{"formula": "monoclinic hafnium dioxide", "case": "Li–Y complex (Li_i–Y_Hf), charge -1, spin 1/2, about C1 symmetry, nucleus: O with 4 Hf at 2.11 to 2.25 Å, 2.14 Å from the atom with the most spin", "xc": "r2SCAN on HSE06 geometries", "remark": "this charge is never the stable one", "¹⁷O quadrupolar coupling constant C_Q [MHz]": -0.67, "net unpaired spin inside the atomic Voronoi polyhedron [electrons]": 0.085}
{"formula": "alpha-quartz silicon(IV) oxide", "case": "vacancy–Sn complex (V_O–Sn_Si), most stable configuration of each charge state", "xc": "DD-r2SCAN", "remark": "not checked against measurements", "(0/-) level relative to the valence band maximum [eV]": 8.27, "pressure coefficient of ε(0/-1) − E_V [meV/GPa]": 50, "pressure dependence of the (0/-1) level depth below E_C, d(E_C − E_T)/dP [meV/GPa]": 79}
{"formula": "bare Ru(0001) surface", "case": "ordered monolayer of the carboxylic acid C7H5F9O2 (R-COOH → RCOO* + ½ H2, R = 1H,1H,2H,2H-perfluorohexyl)", "xc": "optB88-vdW on rev-vdW-DF2 geometries", "remark": "not checked against measurements; a small difference, which magnifies errors", "energy change per molecule added on taking the packing density from 2.27 to 2.65 per nm² (negative if energy is released) [eV]": -2.2, "energy change per molecule added on taking the packing density from 2.65 to 3.17 per nm² (negative if energy is released) [eV]": -2.0}
{"formula": "cubic Sc2O3", "sg": "Ia-3", "case": "vacancy of Sc, on the Sc site with 6 O neighbours at a mean 2.12 Å, net spin 1 μB at charge -2 and 0 μB at charge -3", "xc": "r2SCAN meta-GGA", "remark": "one charge is never the lowest (negative U); from an extrapolated curve; such barriers missed their lab check, and real ones can be far lower", "Marcus barrier for electron capture in charge state -2 [eV]": 2.23, "E_b,p (classical, CC diagram, q = -3 before capture) [eV]": 0.00, "Marcus barrier for hole capture in charge state -3 [eV]": 0.00}
{"formula": "monoclinic HfO2(001) on amorphous SiO2", "case": "Hf atom (bonded to 6 O at 2.04 to 2.17 Å; 2.1 Å from the defect's centre; 1.6 Å into the monoclinic HfO2 from the interface) at an O vacancy (charge +2; 0.7 Å into the monoclinic HfO2 from the interface) in a stack", "xc": "r2SCAN ΔSCF on HSE06 geometries", "remark": "atoms' shifts narrowly missed their lab check; one small model of the interface; the frozen core made Hf's shifts 21% too large in test molecules", "Hf 4f XPS chemical shift from the mean line inside the monoclinic HfO2 layer of the defect-free stack [eV]": 1.06}
{"formula": "HfO2:Sn (Pca2₁, Sn on 6.25% of cation sites)", "case": "in-plane lattice fixed to the polar phase's (111) plane at -2% biaxial strain, most stable orientation of this phase, one Hf30Sn2O64 special quasirandom structure", "xc": "r2SCAN+rVV10", "remark": "not checked against measurements", "shortest pseudocubic lattice parameter [Å]": 4.986, "intermediate pseudocubic lattice parameter [Å]": 5.003, "pseudocubic long-axis length [Å]": 5.188}
{"formula": "elementary step Hf(NH3)F3* → Hf(NH3)F2* + F* at the Hf/N-terminated (100) surface of HfN", "xc": "optB88-vdW//rev-vdW-DF2", "remark": "this method puts whole depositions too far uphill", "reaction energy with each species adsorbed separately [eV]": -0.01}
{"formula": "gaseous OsOF5", "case": "from the crystal with space group Pna21, 4 formula units per primitive cell", "xc": "r2SCAN on an unrelaxed geometry taken from a crystal", "energy gap E(S = 3/2) − E(S = 1/2) [kJ mol⁻¹]": 268}
{"formula": "beta-gallia", "case": "Nb atom occupying a Ga lattice site, Ga site with 6 O ligands, mean bond length 2.00 Å, net spin moment 0 μB when the charge is +2 and 1 μB when it is +1", "xc": "HISS + one-dimensional multiphonon theory with HSE06 coupling", "remark": "other routes probably dominate; such values missed their lab check badly, and real capture can be far faster", "direct MPE electron capture cross section at 300 K (initial charge +2) [cm²]": 7.6e-16}
{"formula": "1T-hafnium(IV) sulfide", "sg": "P-3m1", "case": "C atom occupying a Hf lattice site", "xc": "DD-RSH-CAM", "minimum C–S interatomic distance in charge state +2 [Å]": 1.72, "displacement of C from the lattice site in charge state +2 [Å]": 1.41, "minimum C–S interatomic distance in charge state 0 [Å]": 1.72, "displacement of C from the lattice site in charge state 0 [Å]": 1.25, "minimum C–S interatomic distance in charge state -1 [Å]": 1.75, "displacement of C from the lattice site in charge state -1 [Å]": 1.25}
{"formula": "a-Ga-Zn-O (cation ratio Ga:Zn = 1:1)", "case": "Ga atom (bonded to 4 O at 1.80 to 1.92 Å), quenched structure 6, no defects", "xc": "r2SCAN meta-GGA", "remark": "such values missed their lab check; a learned potential made the glass", "⁷¹Ga NMR quadrupolar coupling parameter C_Q [MHz]": -14.3, "electric field gradient asymmetry parameter": 0.83}
{"formula": "one H atom on free-standing graphene with a divacancy rebuilt as three pentagons and three heptagons", "xc": "transition-state theory on RPBE-D3(0) on r2SCAN+rVV10 geometries", "remark": "not checked against measurements; bonds of the sheet break open; rough, by a factor of ten or more; no tunnelling", "decimal logarithm of the 25 °C crossing rate in s⁻¹ over the through-sheet barrier from the as-landed state": -33.7, "decimal logarithm of the 400 °C crossing rate in s⁻¹ over the through-sheet barrier from the as-landed state": -7.5}
{"formula": "bare monoclinic-phase ZrO2 (001) substrate", "case": "C atom (in C2H5O; bonded to 2 H, O and C) of reacted EtOH (split into C2H5O (on Zr) and H (on O)), at a coverage of 0.93/nm²", "xc": "PBEsol ΔSCF on r2SCAN+rVV10 geometries", "remark": "not checked against measurements; the surface is metastable, as it has a lower form; other products may be lower", "C 1s binding energy shift relative to gas-phase C2H5OH (C bonded to 2 H, O and C) [eV]": -0.72}
{"formula": "gaseous AlCl(NMe3)", "case": "name: chloro(trimethylamine)aluminium", "xc": "G0W0@ωB97X-D3(BJ)//ωB97X-D3(BJ)", "remark": "not checked against measurements", "BE of occupied level 2 (levels counted from the highest, degeneracies grouped) [eV]": 10.7, "BE of occupied level 3 (levels counted from the highest, degeneracies grouped) [eV]": 10.9, "BE of occupied level 4 (levels counted from the highest, degeneracies grouped) [eV]": 11.2, "BE of occupied level 5 (levels counted from the highest, degeneracies grouped) [eV]": 13.0, "BE of occupied level 6 (levels counted from the highest, degeneracies grouped) [eV]": 13.9, "BE of occupied level 7 (levels counted from the highest, degeneracies grouped) [eV]": 14.2}
{"formula": "a-In-Ga-O (cation ratio In:Ga = 1:2)", "case": "Ga atom (bonded to 4 O at 1.84 to 1.90 Å), quenched structure 7, no defects", "xc": "HSE06 on r2SCAN geometries", "remark": "such values missed their lab check; a learned potential made the glass", "⁷¹Ga NMR quadrupolar coupling parameter C_Q [MHz]": -16.1}
{"formula": "gaseous BFCl", "case": "name: chlorofluoroboron", "xc": "binary-encounter-Bethe (BEB) theory on G0W0 levels//ωB97X-D3(BJ)", "remark": "not checked against measurements", "total EI cross section (70 eV) [Å²]": 5.94, "total EI cross section (100 eV) [Å²]": 5.91, "total EI cross section (200 eV) [Å²]": 4.84, "total EI cross section (500 eV) [Å²]": 2.93, "total EI cross section (1000 eV) [Å²]": 1.80}
{"formula": "the reaction AlI3* → AlI2* + I* on Al/Ir-terminated IrAl(110) precovered with 7.8 Cl per nm²", "case": "1.02 nm² cell", "xc": "harmonic transition-state theory on RPBE//rev-vdW-DF2", "remark": "the layer rearranges into a higher form than its reference, and a lower one may exist; the barrier may be too high, as the path starts above the reactants' lowest state; the saddle is mainly another motion than the bond's breaking; may be too fast, as any rise to the separated fragments isn't counted; the reactant is unbound in this method, so this means little", "log10 k_fwd (s⁻¹) at 200 °C": 6.5, "log10 k_fwd (s⁻¹) at 300 °C": 7.5, "log10 k_fwd (s⁻¹) at 400 °C": 8.3}
{"formula": "surface reaction CH3CH(CH3)OH(ads) → CH3CH(CH3)O(ads) + H(ads) on Cp-covered Rh(111) (1.9 Cp nm⁻²)", "case": "simulation cell of 1.57 nm² in the surface plane", "xc": "RPBE//rev-vdW-DF2", "remark": "the clean surface's cell may differ in width", "ΔΔE_TS (covered − clean, each vs. gas phase) [eV]": 0.14}
{"formula": "amorphous In-Ga oxide (In:Ga = 1:1)", "case": "O atom (neighbours Ga at 1.90 Å (which has 5 O), Ga at 2.00 Å (5 O), In at 2.08 Å (6 O), In at 2.20 Å (6 O)), defect-free, quenched sample 6, 1 eV broadening, energy scale calibrated to ZnO's measured peak", "xc": "r2SCAN with half a core hole", "remark": "not checked against measurements; a learned potential made the glass", "O K-edge σ_abs at peak 1 of 2 [Mb]": 1.46, "O K-edge XANES peak height (absolute cross section, 2nd of 2 peaks) [Mb]": 0.83}
{"formula": "SiCl4 adsorbed on Si-terminated C54-TiSi2(111) precovered with 13.2 F per nm²", "case": "1.36 nm² cell", "xc": "RPBE//rev-vdW-DF2", "remark": "the same calculation in rev-vdW-DF2 missed its lab check on clean surfaces; the surface itself rearranges; the layer rearranges into a lower form than its reference; the layer has a lower arrangement that the search missed; the search may have missed a lower arrangement of the layer; may include a further rebuilding of the surface; the layer is metastable", "E_ads (negative if bound) [eV]": 0.16, "change in E_ads with respect to the pristine surface (positive = less strongly bound) [eV]": -0.05}
{"formula": "CoSi2(111) without adsorbates, its outer trilayer consisting of one Co plane between two Si planes", "case": "I atom (bonded to Si and Co of the surface; one of 2 alike) of reacted SiI4 (split into I2Si (on Co and Si) and 2 × I (on Co and Si)), at a coverage of 0.91/nm²", "xc": "RPBE ΔSCF on r2SCAN+rVV10 geometries", "remark": "not checked against measurements; other products may be lower", "I 3d5/2 binding energy shift relative to I bonded to Si in gas-phase SiI4 (work function of the adsorbate-free surface added) [eV]": -1.79}
{"formula": "bare Si(100), with buckled dimers (p(2×2))", "case": "reaction Si(OEt)4 → Si(OEt)3* + OEt* (dissociative adsorption), 1.18 nm² cell", "xc": "r2SCAN+rVV10", "change in outward electric dipole moment per cell on forming the activated complex from the unreacted surface [e Å]": 0.56, "Hirshfeld partial charge of the reacting O at the TS [e]": -0.14, "change in the supercell's outward dipole moment upon forming the adsorbed products from the surface before the step [e Å]": 0.80}
{"formula": "intermediate of the gas-phase reaction Hf(MeCp)2(CH3)2 + HOSiH2OSiH2OH → Hf(OSiH2OSiH2OH)(MeCp)2(CH3) + CH4", "case": "singlet, whose only reacting bonds are the old H-O and the new H-C; path: direct proton transfer from the second OH; second reactant: a molecular model of a pair of neighbouring silanols; surface modeled: silica", "xc": "PW6B95-D3(BJ)//ωB97X-D3(BJ)", "remark": "not checked against measurements", "enthalpy relative to the separated reactants at 298 K [kJ mol⁻¹]": -216.3}
{"formula": "CF2 adsorbed on diamond(111), with one H on each top C atom", "case": "coverage 1.14 per nm², intact", "xc": "ωB97M-V//r2SCAN+rVV10", "remark": "not checked against measurements", "adsorption energy E_ads (negative = exothermic) [eV]": -0.14}